[r2SCAN on r2SCAN+rVV10 geometries] freestanding (112̄0)-oriented film of wurtzite GaN (P63mc, 16 cation layers thick), adsorbate-free (remark: not checked against measurements): surface energy (mean of both faces) = 2.0 J/m², energy relative to the bulk wurtzite (P63mc) phase = 219.2 meV per cation, magnitude of the difference between its faces' vacuum levels = 0.01 eV
[a collision-limit estimate on ωB97M-V//PBE0-D3(BJ)] gas-phase reaction Lu(NEtMe)3 → Lu(NEtMe)2 + NEtMe (remark: not checked against measurements): log10 of an upper bound on the high-pressure rate constant in s⁻¹ (200 °C) = -18.1, log10 of an upper bound on the high-pressure rate constant in s⁻¹ (300 °C) = -11.3, log10 of an upper bound on the high-pressure rate constant in s⁻¹ (400 °C) = -6.5
[HSE06 on r2SCAN geometries] amorphous InGaZnO₄ generated with a cooling rate of 270 K/ps, Zn atom (bonded to 5 O; 2.54 Å from the defect) at an O vacancy holding two H (charge +2; as one H on metal and a hydroxyl; the missing O was bonded to 2 Ga and 1 Zn; nearest metals Ga at 1.8 Å, Zn at 1.9 Å, Ga at 2.4 Å, In at 2.8 Å and Zn at 3.6 Å) (remark: such values missed their lab check; a learned potential made the glass; includes a lasting rearrangement of the glass): quadrupole coupling C_Q of ⁶⁷Zn = -13.0 MHz
[B2GP-PLYP-D3(BJ)//ωB97X-D3(BJ)] dissociative electron capture by gaseous W(C₂H₄)(CO)₅ to form the W(CO)₅⁻ anion and neutral C₂H₄ (remark: not checked against measurements): thermochemical threshold energy at 0 K = -0.66 eV
[r2SCAN+rVV10] normal-density amorphous SiO₂ generated by bond switching, one CO2 molecule, transition-state structure in the ring of 7 Si and 7 O forming one cell's limiting constriction, whose centre lies 2.42 Å from the nearest atom of the undistorted network, shortest contact 2.55 Å from guest C to host O (remark: the glass is a bond-switching model): harmonic wavenumber of the guest with the glass held still (highest mode) = 2410 cm-1, harmonic wavenumber of the guest with the glass held still (2nd highest mode) = 1350 cm-1, harmonic wavenumber of the guest with the glass held still (3rd highest mode) = 630 cm-1, harmonic wavenumber of the guest with the glass held still (4th highest mode) = 620 cm-1, harmonic wavenumber of the guest with the glass held still (5th highest mode) = 270 cm-1, harmonic wavenumber of the guest with the glass held still (6th highest mode) = 230 cm-1
[ωB97X-D3(BJ)] transition state of the gas-phase protolysis RuCp2 + HI → RuCpI + CpH, on the singlet potential energy surface: magnitude of the imaginary frequency = 347 cm-1, total Hirshfeld charge on the first reactant's atoms = 0.57 e
[rev-vdW-DF2//r2SCAN+rVV10] OH-terminated amorphous Al₂O₃ (7.2 OH nm⁻²), inhibitor layer of tris(dimethylamino)(methyl)silane (bound by SiMe(NMe2)3 + H* → SiC5H15N2* + C2H7N), slab cell with a surface area of 1.11 nm² (remark: r2SCAN+rVV10 missed its lab check on layers' densities and losses; one patch of a glass that a learned potential made; the slab has a lower form): reaction energy per added molecule (from 0 to 0.9 per nm²) = -1.40 eV
[r2SCAN-D4/SMD//B3LYP-D4] the aqueous cleavage of the Si-O bond of Si(OH)3-OSn(OH)3 (a cluster model of a silicate of Sn) by HF, 3 further explicit waters, etchant at 1 mol/L, associative path (remark: this method missed its lab check; includes the metal's uptake of water; the metal may hold too few waters; forms with a further bridge, which can be much lower, were left out): Gibbs energy of the reactant complex relative to the separated reactants (25 °C) = -53.7 kJ/mol, Gibbs energy of the first transition state relative to the separated reactants (Si-F forms, 25 °C) = 8.5 kJ/mol, Gibbs energy of the intermediate relative to the separated reactants (adduct, 25 °C) = -43.5 kJ/mol, Gibbs energy of the second transition state relative to the separated reactants (Si-O breaks, 25 °C) = -27.5 kJ/mol, Gibbs energy of the product complex relative to the separated reactants (25 °C) = -46.5 kJ/mol
[scalar-relativistic MP2] isolated neutral B–Co atom pair, lowest state found, impact parameter b = 0, vs. E_cm (remark: not checked against measurements; far from CCSD(T), as second order isn't enough): distance of closest approach (at 1 eV) = 1.143 Å, distance of closest approach (at 3 eV) = 1.103 Å, distance of closest approach (at 10 eV) = 1.004 Å, distance of closest approach (at 30 eV) = 0.858 Å
[ωB97M-V/SMD//B3LYP-D4] second transition state (TS2) in the mechanism by which H₃PO₄ cleaves the Ga–As bond of Ga(OH)₂(H₂O)-AsH₂ (a cluster representing GaAs) in water, 2 further explicit waters, etchant at 1 mol/L, a path on which the metal first binds the new group; at this point: 2 H transfers: Ga-As Wiberg bond order (bond to the leaving group) = 0.84, intrinsic atomic orbital charge on the central Ga = 1.14 e, intrinsic atomic orbital charge on the leaving As = 0.16 e
[r2SCAN+rVV10] polar Pca2_1 HfO₂(111) slab between the N faces of two WN(0001) electrodes shorted together, 6 cation planes thick, NiAs-type WN strained to fit the film, abrupt single-domain model, polarization counted from cubic fluorite, at the interface that the polarization points toward (remark: not checked against measurements; the electrode is strained by up to 5.0%; an electrode reconstructed): distance from the film's outermost cations to the electrode's first plane = 2.11 Å, buckling of the electrode's first plane = 0.28 Å, Bader charge of the nearer half of the electrode = -3.88 e/nm², mean Bader charge of the film's outermost O = -1.07 e, greatest height of the film's O beyond its outermost cations = 0.88 Å
[rev-vdW-DF2//r2SCAN+rVV10] bulk ZrF4 in C2/c, etch reaction ZrF4(s) + 3 Hacac(g) → ZrF(acac)3(g) + 3 HF(g) (remark: only r2SCAN+rVV10 has a lab check's verdict): overall reaction energy per atom removed = 1.99 eV